First-principles data

face-centered cubic Ag(100)/monoclinic Pt3Si(11-1), fit 2 / r²SCAN+rVV10 / work of separation W_sep: 2.65 J/m^2 / d_min (film–substrate): 2.65 Å / work function difference (Ag minus Pt3Si): -1.05 eV
cubic RbAu(110)/tetragonal GeO2(110) / r²SCAN+rVV10 / work of separation W_sep: 0.638 J/m^2 / d_min (film–substrate): 2.69 Å / dipole potential step across the interface: -2.82 eV
MgSSe (6.25% Se)/Zn0.9375Mg0.0625S0.75Te0.25 heterojunction, (001) orientation, at the in-plane lattice constant of GaAs / HSE06+SOC / Ec(Zn0.9375Mg0.0625S0.75Te0.25) - Ec(MgS0.9375Se0.0625): -0.465 eV / Ev(MgS0.9375Se0.0625) - Ev(Zn0.9375Mg0.0625S0.75Te0.25): -1.63 eV / calculated band gap of MgS0.9375Se0.0625: 4.35 eV / calculated band gap of Zn0.9375Mg0.0625S0.75Te0.25: 2.25 eV
ZrS2/PtTeSe van der Waals heterostructure / HSE06 with r²SCAN's spin-orbit shift / calculated band gap of PtTeSe: 1.13 eV / calculated band gap of ZrS2: 1.98 eV
ZnCdSe (37.5% Zn)/Hg0.125Zn0.5625Cd0.1875Mg0.125S0.125Se0.875 heterojunction, (001) orientation, at the in-plane lattice constant of InP / HSE06+SOC / Ec(Hg0.125Zn0.5625Cd0.1875Mg0.125S0.125Se0.875) - Ec(Zn0.375Cd0.625Se): 0.109 eV / Ev(Zn0.375Cd0.625Se) - Ev(Hg0.125Zn0.5625Cd0.1875Mg0.125S0.125Se0.875): 0.0179 eV / calculated band gap of Zn0.375Cd0.625Se: 1.62 eV / calculated band gap of Hg0.125Zn0.5625Cd0.1875Mg0.125S0.125Se0.875: 1.74 eV
β-Ga2O3/β-Al0.25In0.25Ga1.5O3 heterojunction, (−201) orientation, at the in-plane lattice constant of β-Al0.5Ga1.5O3 / a dielectric-dependent hybrid+SOC / Ec(β-Al0.25In0.25Ga1.5O3) - Ec(β-Ga2O3): 0.0699 eV / calculated band gap of β-Ga2O3: 5.16 eV / calculated band gap of β-Al0.25In0.25Ga1.5O3: 5.12 eV
YOBr/BiOI van der Waals heterostructure / r²SCAN+rVV10 with HSE06 band edges (remark: this method failed a lab check: barrier for holes) / Ev(BiOI) - Ev(YOBr): 1.17 eV
hexagonal WC(10-10) on tetragonal TeO2(100), fit 3 / r²SCAN+rVV10 with HSE06 band edges (remark: this method failed a lab check: a barrier's change between two metals on one substrate) / Schottky barrier Φn: 2.87 eV / Schottky barrier Φp: 1.26 eV